| formula | space group | system | method | remark | result |
|---|---|---|---|---|---|
| HCOOH* dissociation to HCOO* + H* on CO/Rh(211) with 9.4 CO species/nm² | - | 1.07 nm² cell | harmonic transition-state theory on rev-vdW-DF2 | this method missed its lab check on clean surfaces' barriers | log10 of the rate constant of the forward reaction in s⁻¹ at 200 °C 1.4; log10 of the rate constant of the forward reaction in s⁻¹ at 300 °C 3.2; log10 of the rate constant of the forward reaction in s⁻¹ at 400 °C 4.5; common logarithm of the rate constant of the back reaction in s⁻¹ per site, at 300 °C and unit coverages 5.2; log10 of the reactive uptake coefficient at 300 °C, excluding site blocking by the layer -7.3 |
| antipolar orthorhombic (Pbca) ZrO2 with N on 3.12% of the anion sites and Cl on 3.12% of the anion sites | - | stress-free, Zr32O60N2Cl2 cell | HSE06 on r2SCAN+rVV10 geometries | not checked against measurements | calculated E$_{g}$ (counting any defect levels) 4.80 eV |
| an O vacancy near the interface of SiO2 on Si0.5Ge0.5(001) strained to Si | - | 5.7 Å into the amorphous SiO2 from interface 1, total charge 0, reaction: Si-Si + a free H atom → Si• + H-Si, or a bridge of H | r²SCAN | one path at one site in one model; the start is hardly a minimum; only H's modes are counted; not checked against measurements | ZPE correction to E$_{a}$,fwd with ordinary hydrogen (protium) 0.002 eV; ZPE(TS) − ZPE(initial state), D isotope 0.002 eV; ZPE correction to the reverse activation energy (H) -0.201 eV; change in reverse barrier height due to zero-point energy, D case -0.142 eV; ΔZPE of reaction for H 0.203 eV; zero-point energy contribution to ΔE of reaction, with deuterium 0.144 eV |
| the gas-phase dissociation ZrF4(NH3) → ZrF4 + NH3 | - | - | CCSD(T)//ωB97X-D3(BJ) | not checked against measurements | ΔE$_{diss}$(0 K) 0.97 eV |
| OH⁻-induced splitting of WO$_{2}$(OH)-OWO$_{2}$OH (WO$_{3}$ model cluster) at its W–O bond under aqueous conditions | - | 2 further explicit waters, etchant at 1 mol/L, hydrolysis | PBE0-D3(BJ)/SMD//B3LYP-D4 | this method missed its lab check; includes the metal's uptake of water; the metal may hold too few waters; forms with a further bridge, which can be much lower, were left out | Gibbs free energy change from the separated reactants to the product complex at 25 °C -93.0 kJ mol⁻¹ |
| gaseous ZrCp(OH)2 | - | name: (cyclopentadienyl)dihydroxozirconium | CCSD(T)//ωB97X-D3(BJ) | not checked against measurements | VIE 6.03 eV; adiabatic ionization potential 5.97 eV |
| β-Si3N4(0001) with 6.0 NH2 and 6.0 NH per nm² | - | C atom (in a molecule with no bond to the surface; bonded to 2 H, N and C; one of 4 alike) of intact adsorbed Hf(NEtMe)4, coverage 0.67 per nm² | HSE06 ΔSCF on r2SCAN+rVV10 geometries | not checked against measurements | C 1s core-level shift with respect to C bound to 2 H, N and C in gaseous TEMAH -0.53 eV |
| gaseous AlH(OH) | - | name: hydrido(hydroxo)aluminium | binary-encounter-Bethe (BEB) theory on G0W0 levels//ωB97X-D3(BJ) | not checked against measurements | k$_{ion}$ (Maxwellian electrons, k$_{BT}$ = 2 eV) 3.5e-16 m³/s; k$_{ion}$ (Maxwellian electrons, k$_{BT}$ = 3 eV) 2.1e-15 m³/s; k$_{ion}$ (Maxwellian electrons, k$_{BT}$ = 5 eV) 1.1e-14 m³/s; k$_{ion}$ (Maxwellian electrons, k$_{BT}$ = 10 eV) 4.7e-14 m³/s |
| gas-phase conversion of SiBr(NH$_{2}$)$_{3}$ to Si(NH$_{2}$)$_{4}$ via protonolysis by NH$_{3}$ with release of HBr | - | - | r2SCAN-D4//ωB97X-D3(BJ) | the same calculation in ωB97M-V missed its lab check on activation energies | 298 K enthalpy of the transition structure for elementary step 1 of 2 on the singlet PES relative to infinitely separated reactants 45.3 kJ mol⁻¹ |
| gas-phase oxygen atom transfer (OAT) reaction of RhH(PF$_{3}$)$_{3}$ with N$_{2}$O forming RhH(O)(PF$_{3}$)$_{3}$ and N$_{2}$ | - | - | r2SCAN-D4//ωB97X-D3(BJ) | the same calculation in ωB97M-V missed its lab check on activation energies; a far lower saddle may exist | enthalpy of the transition state at 298 K relative to the separated reactants for step 2 of 2 on the triplet pathway 144.4 kJ mol⁻¹ |
| amorphous Ga-Zn-O with Ga:Zn = 1:1 | - | O atom (bonded to 2 Ga and 1 Zn; 2.55 Å from the defect) at interstitial H (charge +1; as a hydroxyl; nearest metals Ga at 2.3 Å, Ga at 2.3 Å, Zn at 2.4 Å, Ga at 2.7 Å and Zn at 3.0 Å) | LAK on r2SCAN geometries | such values missed their lab check; a learned potential made the glass; includes a lasting rearrangement of the glass | C_Q(¹⁷O) 2.64 MHz |
| zinc-blende aluminum arsenide | No. 216 | Cr atom occupying an Al lattice site ($\mathrm{Cr_{Al}}$), net spin 3 μB at charge 0 and 4 μB at charge -1 | DD-r2SCAN | such values missed their lab check | vertical optical emission energy, conduction band to defect, charge 0 before capture 0.99 eV; E$_{opt}$ (vertical), electron photoionization to the conduction band from charge -1 1.37 eV; vertical PL energy, valence band hole captured by the defect at q = -1 0.98 eV; vertical photoionisation energy for hole release from charge state 0 1.36 eV |
| amorphous InGaZnO_x (In/Ga/Zn molar ratio 3/2/1) | - | O atom (neighbours Ga at 1.86 Å (which has 5 O), Ga at 1.90 Å (5 O), In at 2.27 Å (6 O)), defect-free, quenched sample 8 | HSE06 ΔSCF on r2SCAN geometries | not checked against measurements; a learned potential made the glass | O 1s BE shift vs. mean O BE of the defect-free film -0.53 eV |
| Rh-doped Σ11 (332)[1-10] symmetric tilt grain boundary in bcc Mo | - | one solute atom per 0.93 nm² | RPBE | the same calculation in r2SCAN missed its lab check | segregation energy at the most stable site, relative to a substitutional site in bulk Mo (negative = favorable segregation) -1.45 eV |
| a-ZrO$_{2}$-coated a-Al$_{2}$O$_{3}$ | - | O atom (bonded to 3 Zr at 2.03 to 2.35 Å; 3.6 Å from the defect's centre; 1.7 Å into the amorphous ZrO2 from the interface) at interstitial H (charge -1; 4.0 Å into the amorphous ZrO2 from the interface) in a stack | PBEsol ΔSCF on HSE06 geometries | atoms' shifts narrowly missed their lab check; one small model of the interface; includes a wider rearrangement of the stack | core-level shift (CLS) of O 1s from its mean binding energy inside the pristine (defect-free) amorphous ZrO$_{2}$ -0.65 eV; O 1s binding energy shift due to initial-state effects, relative to the line averaged over the interior of the amorphous ZrO$_{2}$ before the defect is introduced -0.62 eV; O 1s final-state shift, referenced to the mean peak position in the interior of the pristine amorphous ZrO$_{2}$ -0.03 eV |
| C | Fd-3m | Be on C's site next to interstitial H, charge 0, spin 1/2, about Cs symmetry, nucleus: C with 3 C at 1.50 to 1.51 Å, 1 H at 1.65 Å and 1 Be at 1.80 Å, with the most spin | r2SCAN on HSE06 geometries | probably depends on the cell's size; in a test radical the isotropic part was over 25% off the all-electron value | ¹³C isotropic hyperfine parameter a$_{iso}$ 53.3 MHz; dipolar part of the ¹³C hyperfine interaction, (A∥ − A$_{iso}$)/2 27.1 MHz |